Calculated properties

RPBE//rev-vdW-DF2 run on Langmuir–Hinshelwood step cyclo[C(CH)CHCHCHCH](a) + O(a) → cyclo[C(C)CHCHCHCH](a) + OH(a) over Rh(111) finished: activation barrier from the separately adsorbed reactants = 1.42 eV
DFT (r2SCAN) run on a-InGaZnO4 (cooling rate 270 K/ps), In atom (bonded to 5 O at 2.04 to 2.24 Å) (the higher in coupling of 2 such), quenched, defect-free, sample ID 3 (remark: such values missed their lab check, which had only other elements; a learned potential made the glass) finished: quadrupole coupling C_Q of ¹¹⁵In = 359 MHz, field-gradient asymmetry η = 0.55
rev-vdW-DF2 run on Ti substituting for one Si atom at a depth of 4.5 Å in Si-terminated CoSi2(111) finished: height of Ti above the clean surface's top atoms = -4.45 Å, displacement of Ti from the lattice site = 0.09 Å, distance from Ti to the nearest Co = 2.36 Å, distance from Ti to the nearest Si = 2.70 Å, Bader charge of Ti = 1.24 e, largest displacement of a host atom = 0.19 Å
ωB97M-V with measured sublimation enthalpies and rev-vdW-DF2's formation energy of the solid run on overall reaction WF6(g) + 10 SiH3Cl(g) = WSi2(s) + 5 SiCl2(g) + 3 SiF2(g) + 15 H2(g) (remark: this method missed its lab check) finished: reaction enthalpy at 298 K = 3.83 eV
DFT (r2SCAN) run on Ag at the Σ7 (321)/[-111] symmetric tilt GB in bcc Mo, one solute per 0.93 nm² of GB, occupying the most loosely packed Mo site (remark: this method missed its lab check) finished: segregation energy from a substitutional site in bulk Mo (negative if bound) = -0.82 eV
RPBE at r2SCAN's lattice run on 4H-SiC (P63mc), interstitial N adjacent to interstitial O (N_i–O_i), 4H polytype, charge state -1, point group Cs finished: bond length N-C (at the defect) = 1.420 Å, bond length O-C (at the defect) = 1.433 Å
HSE06 ΔSCF on r2SCAN geometries run on Ge-I, interstitial H (H_i), at the measured lattice, charge +1, atom: Ge with 1 H at 1.65 Å and 3 Ge at 2.43 Å, 1.7 Å from the defect (remark: such values missed their lab check; one k-point can split like atoms by about 0.3 eV) finished: core-level Ge 2p binding-energy shift (relative to the perfect crystal) = 0.76 eV
DFT (r2SCAN) run on Ir (Fm-3m), N–vacancy complex, N coordinated by 3 Ir finished: shortest N-Ir distance = 1.99 Å, distance of N from the nearest ideal Ir site (a vacated one) = 1.01 Å
DFT (r2SCAN) run on alpha-Al2O3, Ge substituting for Al adjacent to interstitial H (Ge_Al–H_i), charge state 0 (remark: such values missed their lab check) finished: initial-state O 1s binding-energy shift from the perfect crystal (mean over 3 atoms 1.9 Å from the defect's centre) = -0.26 eV, initial-state O 1s binding-energy shift from the perfect crystal (mean over 3 atoms 2.6 Å from the defect's centre) = 0.49 eV, initial-state O 1s binding-energy shift from the perfect crystal (mean over 3 atoms 2.7 Å from the defect's centre) = 0.06 eV, initial-state O 1s binding-energy shift from the perfect crystal (mean over 2 atoms 4.2 Å from the defect's centre) = -0.17 eV
DFT (r2SCAN) run on NbAs (I41md), free-standing 1.18 nm thick (001) film, 8 atomic layers, unlike faces with the top one Nb-terminated, with 8.3 H atoms/nm² adsorbed in an ordered layer on the top face, 300 K, current along the less conductive in-plane <100> axis (remark: not checked against measurements; magnetic here, unlike the bulk, perhaps spuriously; functionals differ widely on its moments) finished: ballistic conductance per width (Fermi level shifted by -0.2 eV) = 4.78 G₀/nm, ballistic conductance per width (Fermi level shifted by -0.1 eV) = 4.35 G₀/nm, ballistic conductance per width (Fermi level shifted by +0.1 eV) = 2.76 G₀/nm, ballistic conductance per width (Fermi level shifted by +0.2 eV) = 2.15 G₀/nm
HSE06 on r2SCAN geometries run on a-InGaZnO (In:Ga:Zn = 1:3:2), O atom (neighbours Ga at 1.85 Å (which has 4 O), Zn at 1.89 Å (4 O), In at 2.16 Å (4 O); 2.81 Å from the defect) at an O vacancy (charge +1; the missing O was bonded to 2 In and 2 Zn; nearest metals In at 2.0 Å, Zn at 2.1 Å, Zn at 2.3 Å, In at 2.8 Å and Zn at 3.2 Å) (remark: not checked against measurements; a learned potential made the glass; this form is never the stable one in HSE06) finished: isotropic ¹⁷O hyperfine coupling = -113 MHz, principal ¹⁷O hyperfine value (smallest in size) = -101 MHz, principal ¹⁷O hyperfine value (middle in size) = -102 MHz, principal ¹⁷O hyperfine value (largest in size) = -136 MHz
ωB97M(2)//PBE0-D3(BJ) run on gas-phase reaction AlH3 → AlH2 + H (remark: not checked against measurements) finished: bond dissociation enthalpy at 298 K = 356.1 kJ/mol
DFT (r2SCAN) run on t-phase HfO2 (P42/nmc) with 3.12% Mg (cation-site basis) and 1.56% compensating O vacancies (O-site basis), Hf31MgO63 SQS supercell, one configuration, matched to the polar phase's (111) plane at +1% biaxial strain, own lowest-energy orientation (remark: the same calculation in r2SCAN+rVV10 missed its lab check; the tetragonal cell is distorted, and is tetragonal only on average) finished: mean static permittivity (at fixed strain) = 30.3, static permittivity normal to the film (at fixed strain, with its fourfold axis at about 55° to the film's normal) = 33.7, lowest principal static permittivity (at fixed strain) = 19.2, middle principal static permittivity (at fixed strain) = 30.6, highest principal static permittivity (at fixed strain) = 41.0
ωB97M-V//ωB97X-D3(BJ) run on gas-phase dissociative ionization e⁻ + AuCl(PMe3) → AuCl + PMe3⁺ + 2 e⁻ (remark: not checked against measurements) finished: thermochemical threshold energy at 0 K = 10.77 eV
r2SCAN+rVV10 run on ZnMe2 adsorbed on β-Si3N4(0001) with 6.0 NH2 and 6.0 NH per nm², molecularly adsorbed at 0.67 per nm² (remark: not checked against measurements) finished: adsorption energy (negative if bound) = -0.62 eV
DFT (r2SCAN) run on a-InGaZnO (In:Ga:Zn = 1:3:6), H atom (neighbours Zn at 1.81 Å (which has 4 O); nearest O at 2.33 and 2.39 Å) with the most spin in its sphere at interstitial H (charge 0; as H on metal; nearest metals Zn at 1.8 Å, Zn at 2.4 Å, Ga at 2.7 Å, Ga at 2.8 Å and In at 3.3 Å) (remark: a learned potential made the glass; the structure isn't a minimum in HSE06; this form is never the stable one in HSE06) finished: isotropic ¹H hyperfine coupling = 1040 MHz, principal ¹H hyperfine value (smallest in size) = 1038 MHz, principal ¹H hyperfine value (middle in size) = 1040 MHz, principal ¹H hyperfine value (largest in size) = 1042 MHz